Compound; Space group; Case; Theory; Result; measured
InAlPAs; P3m1; +1.5% (0001) biaxial strain; HSE06@PBE; calculated bandgap energy 1.85 eV; -
zinc selenide; P63/mmc; -; r²SCAN; calculated bandgap energy 0.00 eV; ZnSe (zincblende, F-43m): band gap 2.7 eV (298 K)
boron nitride; F-43m; at 12 GPa; GGA-PBEsol; "a 3.572 Å; ρ 3.616 g/cm^3; mean distance to the closest neighbouring atom 1.547 Å; shortest B–neighbor distance in the first coordination shell 1.547 Å; longest B bond length in the first coordination shell 1.547 Å; relative volume variation -2.909 %"; BN (zincblende, F-43m) at ambient pressure: a = 3.615 Å (298 K), density 3.45 g/cm³ (298 K)
rock-salt strontium selenide; Fm-3m; ε_[110] = -0.8%, uniaxial; r2SCAN+D3(BJ); "harmonic mean of the directional hole effective masses 0.466 m0; E_strained − E_unstrained 0.539 meV per atom; uniaxial tensile stress (negative in compression) -0.537 GPa"; -